Calculations on Y2Ru3Ga (space group P63/mmc, #194) with r²SCAN yield an unscreened Drude plasma energy of 3.50 eV, a minimum unscreened ħω_p over polarizations of 3.20 eV, a first (lowest) plasmon energy of 14.68 eV, a quasi-static Q_LSPR (−ε_1/ε_2) at 633 nm of 0.05, a solar absorptance at zero transmittance of 37 % and a daylight transmission at 10 nm thickness of 19 %. With r²SCAN, we obtain for Ca2RuPt3Si4 (space group P-4m2, #115) an unscreened Drude plasma energy of 4.19 eV, a minimum unscreened ħω_p over polarizations of 3.08 eV, a first (lowest) plasmon energy of 18.06 eV, a quasi-static Q_LSPR (−ε_1/ε_2) at 633 nm of 0.19, a solar absorptance at zero transmittance of 41 % and a daylight transmission at 10 nm thickness of 26 %.